Compound & Symmetry & Case & Functional & Remark & E$_{f}$ [eV atom⁻¹] \\
\hline
SrAlGaS4 & I222 & - & DFT (LDA) & - & -1.42 \\
BaMg2AgGa & I4mm & - & DFT-PBEsol & - & -0.27 \\
LaCuS$_{2}$ & P3m1 & - & DFT (LDA) & doubtful: it includes the strain energy of another functional's geometry & -1.45 \\
Co2CrS4 & P-42m & - & optPBE-vdW & - & -0.59 \\
NbMoS$_{4}$ & Pmmn & - & rev-vdW-DF2 & - & -1.11 \\
Rb$_{2}$In$_{2}$As$_{2}$O & C2/m & - & DFT (LDA) & doubtful: it includes the strain energy of another functional's geometry & -0.81 \\
ordered Mg$_{0.5}$Hg$_{0.5}$Te & I$\bar{4}$2d & - & PET-OMAD-S (machine-learned potential) & - & -0.47 \\
Fe$_{3}$PdPt$_{3}$Ni$_{2}$ & Cm & - & DFT-PBEsol & - & -0.13 \\
MgSnO$_{2}$ & Pmm2 & two-dimensional structure, 1L & r2SCAN+rVV10 & - & -1.89 \\
Sr2YTaO6 & I4/m & - & MACE-MPA-0 (machine-learned potential) & - & -3.32 \\
Zr6In2N & Fm-3m & - & PET-OMAD-S (machine-learned potential) & - & -0.67 \\
InSbS3 & C2/m & - & DFT (LDA) & doubtful: it includes the strain energy of another functional's geometry & -0.44 \\
ScGe$_{2}$Sb$_{3}$Te$_{8}$ & Cm & two-dimensional structure, 1L & r2SCAN+rVV10 & - & -0.10 \\
CdHg$_{2}$S$_{3}$ & Cmc2$_{1}$ & - & DFT-HSE06 & - & -0.43 \\
ordered AlP$_{0.2}$Sb$_{0.8}$ & Imm2 & - & PET-MAD-S 1.6 (machine-learned potential) & - & -0.32 \\
MnSbTe & P21/c & - & DFT-r2SCAN & doubtful: it includes the strain energy of another functional's geometry & -0.04 \\
Ba$_{2}$Sr$_{3}$Pd & Immm & - & r2SCAN+rVV10 & - & -0.21 \\
TmH3 & P63/mmc & - & DFT-r2SCAN & doubtful: it includes the strain energy of another functional's geometry & -0.65 \\
GeSeTe & Pmm2 & sheet, 1 layer & DFT (LDA) & - & 0.08 \\
Ba$_{2}$SrMgSi$_{2}$ & Pmc2$_{1}$ & - & optB88-vdW & doubtful: it includes the strain energy of another functional's geometry & -0.51 \\
HfZrTaS$_{6}$ & P312 & - & TM & doubtful: it includes the strain energy of another functional's geometry & -1.45 \\
NbCo$_{2}$Ni & R$\bar{3}$m & - & vdW-DF2 & doubtful: it includes the strain energy of another functional's geometry & -0.16 \\
WMoSSe3 & Pmc21 & - & r2SCAN+D3(BJ) & - & -0.77 \\
Ti$_{3}$Ni$_{3}$Ge$_{2}$Si & P$\bar{6}$2m & - & DFT-PBEsol & - & -0.78 \\